First-principles data

Formula  Case  Method  Remark  Core-level Si 2p3/2 binding-energy shift (relative to Si bonded to 2 H and 2 I in gaseous SiH2I2) [eV]
a-SiO₂ (4.1 OH/nm²)  Si atom (in SiH2; bonded to 2 H, and to 2 O of the surface) of the adsorbed product of the step O-H* + O-SiH2I* → (O)2SiH2* + HI (earlier: SiH2I2 binds at O-H and loses I as HI), coverage 0.69 per nm²  HSE06 ΔSCF on r²SCAN+rVV10 geometries  not checked against measurements; one small patch, and a learned potential made the glass; the surface is metastable, as it has a lower form; the product may have lower forms  0.19